DFT results

The reaction HF(g) → HF(surface, split or whole) on rearranged form of amorphous HfO2 with F, after adsorbing 0.8 HF per nm² (1.20 nm² cell) was studied in r²SCAN+rVV10 (remark: not checked against measurements; one patch of a glass that a learned potential made), where its average ΔE of reaction over the coverage range from zero to the present coverage equals -1.43 eV.
Within r²SCAN+rVV10, the reaction H(g) → H(surface) on H-covered Al(100) at a coverage of 25.1 H atoms/nm², starting from the clean surface (1.27 nm² cell) (remark: this method missed its lab check; a rebuilt layer, which a real surface needn't reach) is found to have an average ΔE of reaction over the coverage range from zero to the present coverage of -2.35 eV.
The reaction 1/2 F2(g) → F(surface) on F-covered Cu(111) at a coverage of 4.6 F atoms/nm², starting from the clean surface (0.66 nm² cell) was studied in rev-vdW-DF2//r²SCAN+rVV10 (remark: r2SCAN+rVV10 missed its lab check), where its average ΔE of reaction over the coverage range from zero to the present coverage equals -2.80 eV and its avg. reaction energy, initial coverage 1.5 nm⁻², final coverage as stated equals -2.80 eV.
The reaction Cl(surface) + 1/2 F2(g) → F(surface) + 1/2 Cl2(g) on Si(100)-(2×1), with one Cl on each dimer atom, after replacing 1.7 Cl per nm² by F (1.18 nm² cell) was studied in RPBE//r²SCAN+rVV10 (remark: r2SCAN+rVV10 missed its lab check on metals), where its average ΔE of reaction over the coverage range from zero to the present coverage equals -2.07 eV.